According to RPBE on r2SCAN geometries, zirconium impurity atoms dissolved in AlRh [Pm-3m, no. 221] (chemical-potential range limited by precipitation of the pure elements or by vacancies forming spontaneously, without other compounds as competing phases) (remark: the same calculation in r2SCAN missed its lab check; may not be converged with the cell's size; this route is in doubt) has an equilibrium activation energy of diffusion by Rh vacancies, from its most stable site (Rh-rich) of 8.49 eV and an equilibrium activation energy of diffusion by Rh vacancies, from its most stable site (Al-rich) of 3.73 eV.